Task: estimate the r2SCAN result for trigonal IrMgO₆Ru (P3̄1c) (remark: without LO-TO splitting).
Answer: highest zone-center phonon frequency 673 cm⁻¹

Q: What does r2SCAN and HSE06 give for orthorhombic CaCuO₃Sr (Imm2)?
A: The electronic permittivity is 4.19, the ionic permittivity is 10.1, the refractive index is 2.05, the birefringence is 0.326, the reflectance below the gap is 0.118 and the electronic polarisability is 9.95 Å³ per formula unit.

Q: What does HSE06+SOC give for p-type conduction in rhombohedral CuGePS (R3m)?
A: The Seebeck coefficient at 600 K (doping 1e+18 per cm³) is 540 μV/K, the Seebeck coefficient at 600 K (doping 1e+19 per cm³) is 398 μV/K, the Seebeck coefficient at 600 K (doping 1e+20 per cm³) is 209 μV/K and the Seebeck coefficient at 600 K (doping 1e+21 per cm³) is 70 μV/K.

Task: estimate the r2SCAN+SOC result for p-type conduction in hexagonal AuGePr (P6₃mc) (remark: The undoped crystal's own electrons and holes change the coefficient by 10 μV/K or more up to 10²¹ per cm³ at 300 K, up to 10²¹ at 600 K and up to 10²¹ at 900 K, and the second set's often at heavier doping and lower temperature too. Those values, of which some even have their sign reversed, hang on the overlap, and on giving electrons and holes the same relaxation time. r2SCAN can close a real gap. In the DFT code and without spin-orbit coupling, HSE06 gives these bands no gap).
Answer: Seebeck coefficient at 900 K (doping 1e+18 per cm³) -14 μV/K, Seebeck coefficient at 900 K (doping 1e+19 per cm³) -14 μV/K, Seebeck coefficient at 900 K (doping 1e+20 per cm³) -13 μV/K and Seebeck coefficient at 900 K (doping 1e+21 per cm³) 2 μV/K

Task: estimate the r2SCAN+SOC result for electrons in the conduction band of monoclinic palladium disulfide (C2/m) (remark: The undoped crystal's own electrons and holes change the coefficient by 10 μV/K or more up to 10¹⁹ per cm³ at 300 K, up to 10²⁰ at 600 K and up to 10²⁰ at 900 K, and the second set's often at heavier doping and lower temperature too. Those values hang on the gap, and on giving electrons and holes the same relaxation time. r2SCAN usually makes a gap too narrow. HSE06 gives these bands a gap of 0.84 eV).
Answer: Seebeck coefficient at 900 K (doping 1e+18 per cm³) -70 μV/K, Seebeck coefficient at 900 K (doping 1e+19 per cm³) -81 μV/K, Seebeck coefficient at 900 K (doping 1e+20 per cm³) -166 μV/K and Seebeck coefficient at 900 K (doping 1e+21 per cm³) -150 μV/K

Task: estimate the r2SCAN+rVV10 result for triclinic Bi₂Br₇Rb (P1̄).
Answer: mean phonon frequency (Rb) 43 cm-1, mean phonon frequency (Bi) 83 cm-1 and mean phonon frequency (Br) 90 cm-1

Q: What does r2SCAN give for tetragonal Al₂CS (P4̄m2) (600 K)?
A: The frequency below which heat is carried (50%) is 146 cm-1 and the frequency below which heat is carried (90%) is 271 cm-1.

Task: estimate the PBEsol+U result for MnAl2O4 spinel (Fd-3m).
Answer: static dielectric constant 9

Task: estimate the r2SCAN result for monoclinic Al₆B₄Cu₂O₁₇ (Cm) (600 K).
Answer: lattice thermal conductivity (a) 1.6 W/(m K), lattice thermal conductivity (b) 2.3 W/(m K) and lattice thermal conductivity (c) 1.6 W/(m K)

Task: estimate the r2SCAN result for Tb3WO6(BO3) (P63).
Answer: volume 12 Å³ per atom

Task: estimate the r2SCAN+SOC result for orthorhombic Se₄TeTi (Imma) (remark: The undoped crystal's own electrons and holes change the coefficient by 10 μV/K or more up to 10¹⁸ per cm³ at 300 K, up to 10¹⁹ at 600 K and up to 10²⁰ at 900 K, and the second set's often at heavier doping and lower temperature too. Those values hang on the gap, and on giving electrons and holes the same relaxation time. r2SCAN usually makes a gap too narrow. HSE06 gives these bands a gap of 0.45 eV).
Answer: undoped Seebeck coefficient (a, 300 K) -102 μV/K, undoped Seebeck coefficient (a, 600 K) -76 μV/K, undoped Seebeck coefficient (a, 900 K) -40 μV/K, undoped Seebeck coefficient (b, 300 K) 204 μV/K, undoped Seebeck coefficient (b, 600 K) 134 μV/K and undoped Seebeck coefficient (b, 900 K) 146 μV/K

Q: What does r2SCAN+SOC give for electrons in the conduction band of tetragonal Au₂BaTe₂ (I4₁/amd)?
A: The highest power factor over relaxation time (300 K) is 6.3 ×10¹⁰ W/(m K² s), the highest power factor over relaxation time (600 K) is 17 ×10¹⁰ W/(m K² s) and the highest power factor over relaxation time (900 K) is 30 ×10¹⁰ W/(m K² s).

Q: What does r2SCAN+SOC give for orthorhombic CeCsCuS₃ (Cmcm) (remark: The undoped crystal's own electrons and holes change the coefficient by 10 μV/K or more up to 10¹⁸ per cm³ at 600 K and up to 10¹⁹ at 900 K, and the second set's often at heavier doping and lower temperature too. Those values hang on the gap, and on giving electrons and holes the same relaxation time. r2SCAN usually makes a gap too narrow. HSE06 gives these bands a gap of 1.69 eV)?
A: The undoped conductivity over relaxation time (600 K) is 0.0099 ×10¹⁸ per Ω m s and the undoped conductivity over relaxation time (900 K) is 0.15 ×10¹⁸ per Ω m s.

Q: What does r2SCAN give for rhombohedral NaO₂Tl (R3̄m)?
A: The formation energy is -1.2 eV per atom.

Task: estimate the r2SCAN+rVV10 result for orthorhombic MgTe₂Zn (Pmn2₁).
Answer: formation energy -0.8 eV per atom

Q: What does r2SCAN give for Ba2AlSbO6 (Fm-3m) (at 300 K)?
A: The frequency below which heat is carried in 100 nm grains (50%) is 97 cm-1 and the frequency below which heat is carried in 100 nm grains (90%) is 341 cm-1.